Simulation summary

At the HISS+SOC level, BiYK2S4 (space group No. 10) shows a V/N of 26.4 Å³/atom.